First-principles data

Ge2SSe2Te [P3m1], on the lattice of Pt2SSe2Te by rVV10 (remark: without LO-TO splitting) => highest zone-center phonon 232 cm-1